compound, symmetry, theory, E_form [eV per atom]
MgRh4Zn2Sn, "P4/mmm, No. 123", DFT (r2SCAN), -0.56
Fr2RbCoF6, "Immm, No. 71", r²SCAN+U, -2.73
GdAu2(SO4)4, "C2/m, No. 12", DFT (r2SCAN), -1.43
NiMnV4O12, "C2, No. 5", r²SCAN+U, -2.22
Zr6RuN4, Cmcm, DFT (r2SCAN), -1.54
KNaHgSe2, "P2/c, No. 13", r²SCAN+rVV10, -0.93
La2MgAl7, P-4m2, DFT (r2SCAN), -0.37
RbLi2CuSe2, "I4/mmm, No. 139", r²SCAN+rVV10, -1.06
In4GaSn, "P4/mmm, No. 123", DFT (r2SCAN), 0.09
LaSbTe, "Pnma, No. 62", r²SCAN+rVV10, -1.50
Mn2Ni4GaAl, P4/mmm, DFT (r2SCAN), -0.45
ZrFeGe2, "P4/nmm, No. 129", DFT (r2SCAN), -0.49
Hf4GaC2Te, P-6m2, DFT (r2SCAN), -0.86
Li2PtF6, "P42/mnm, No. 136", DFT (r2SCAN), -2.35
BaSr2GeI8, "P2/m, No. 10", r²SCAN+rVV10, -1.50
Cu2Te2O5Br2, "P-4, No. 81", r²SCAN+U, -0.92